Computed values

hybrid DFT (HSE06) run on oxygen-vacancy–nitrogen complex near the interface of an amorphous SiO₂ film on amorphous InGaZnO₄, d_int = 2.2 Å (in a-InGaZnO₄, from interface #1) (remark: one site in one model; shallow levels aren't counted; a nearby site is lower; a lower state of another sort isn't counted; includes a wider rearrangement of the stack) finished: stable charge state q at E_F = E_V (amorphous InGaZnO₄) = 4 e, q at E_F = E_CBM of amorphous InGaZnO₄ = -1 e